Simulation summary

When Ba3ZnTiWO9 in P63mc is calculated with r²SCANh, the static relative permittivity is 23.7. We ran r²SCANh on Ca₂ScNbO₆ in P2₁/c, monoclinic and found that its static relative permittivity is 34.2. When In₂TeO₆ in P321, trigonal is calculated with r2SCAN, the static relative permittivity is 11.4. We ran r2SCAN on Al₄B₆O₁₅ in R3, rhombohedral and found that its static relative permittivity is 5.5. When CaZrV2O8 in I-4m2 is calculated with r2SCAN, the static relative permittivity is 15.5. We ran r²SCAN+rVV10 on tetragonal TlInSe₂ and found that its static relative permittivity is 29.1. We ran PBE0 on K₂B₄O₇ in P1̄, triclinic and found that its static relative permittivity is 6.6. When ordered In₀.₅Al₀.₅Sb in P4̄m2, tetragonal is calculated with r²SCAN+rVV10, the static relative permittivity is 13.7. We ran r²SCANh on La6WO12 in R-3 and found that its static relative permittivity is 25.8. We ran HSE06+D3 on CuPt-ordered GaAs₀.₅P₀.₅ and found that its static relative permittivity is 11.4. We ran r2SCAN on Cd₂SnO₄ in Pbam, orthorhombic and found that its static relative permittivity is 13.4. When LiCoPO4 in Cc is calculated with r²SCAN+U, with HSE06's ε∞, the static relative permittivity is 5.4.